Calculated properties

- calcium pyrotantalate in Fd-3m, +1.6% strain applied along the [111] axis: PBEsol hole mass (harmonic mean over directions) 1.594 m_e, energy relative to the unstrained cell 2.595 meV/atom, uniaxial stress, positive in tension 4.278 GPa
- C4H7BrINS2 in Cc, -3% uniaxial strain along [100]: r2SCAN+D3(BJ) hole mass (harmonic mean over directions) 2.102 m_e
- C14H8Hg2I4S6 in P-1, (001) in-plane biaxial strain of +2.25%, no out-of-plane cell relaxation: rVV10 (remark: doubtful) hole mass (harmonic mean over directions) 1.967 m_e
- Cd2 Pb1 S3 in P-3m1: r²SCAN hole mass (harmonic mean over directions) 0.546 m_e
- ordered W0.75Mo0.25S2 in Imm2, external pressure of 4 GPa: LDA hole mass (harmonic mean over directions) 0.530 m_e
- hafnium trisulfide in P2_1/m, -1.5% strain applied along the [100] axis: TASK hole mass (harmonic mean over directions) 0.748 m_e
- In1 O7 Ti2 Y1 in Imma: PBEsol (remark: doubtful) hole mass (harmonic mean over directions) 0.988 m_e
- MgZn5Te6 in P3m1: WC hole mass (harmonic mean over directions) 0.236 m_e
- Be1 S5 Se1 Zn5 in P3m1: HLE17 hole mass (harmonic mean over directions) 0.550 m_e
- O5 Se1 Sn1 in C2/c, external pressure of 3 GPa: PBEsol hole mass (harmonic mean over directions) 2.664 m_e, median energy of the optical transitions 8.142 eV
- H1 I1 Te1 Zr1 in R3m: r2SCAN+D3(BJ) hole mass (harmonic mean over directions) 0.629 m_e, shear modulus (Hill average) 23.13 GPa, Young's modulus (Hill average) 57.25 GPa, elastic constant C11 122.5 GPa, elastic constant C12 32.67 GPa
- hexaiodobenzene in P2_1/c, (001)-plane biaxial strain: -0.75%: r2SCAN+D3(BJ)-ATM hole mass (harmonic mean over directions) 1.400 m_e, energy relative to the unstrained cell 0.243 meV/atom, mean in-plane stress, positive in tension -0.206 GPa
- ordered Mg0.5Cd0.25Zn0.25Se in Cm: vdW-DF-cx hole mass (harmonic mean over directions) 0.338 m_e
- Hg1 Pb5 Se3 Te3 in P3m1: r²SCAN hole mass (harmonic mean over directions) 0.315 m_e
- Be4CdSe5 in P3m1: PBEsol hole mass (harmonic mean over directions) 0.527 m_e
- Ba1 O8 Sr1 Zr3 in Cm: HSE06 (remark: doubtful) hole mass (harmonic mean over directions) 3.137 m_e
- AsGaCl6 in R-3: PBEsol (remark: doubtful) hole mass (harmonic mean over directions) 1.443 m_e
- Cs2 Pt1 Sb2 in Cmcm: TASK (remark: doubtful) hole mass (harmonic mean over directions) 1.623 m_e
- C1 In2 N2 O2 in P-3m1: PBEsol (remark: doubtful) hole mass (harmonic mean over directions) 1.324 m_e
- Cs4Ge2Cl4IBr3 in Amm2: r²SCAN hole mass (harmonic mean over directions) 0.283 m_e, median energy of the optical transitions 6.223 eV
- Mg6Cd2Zn4Te3Se9 in Pm: PBEsol+D3(BJ) hole mass (harmonic mean over directions) 0.346 m_e
- Cs2 Ir1 Na1 O6 in Fm-3m: PBEsol (remark: doubtful) hole mass (harmonic mean over directions) 4.736 m_e
- Cl6 Li2 Pt1 in Fm-3m: LDA hole mass (harmonic mean over directions) 1.885 m_e
- C10H12N2O4 in P-1: rVV10 hole mass (harmonic mean over directions) 1.868 m_e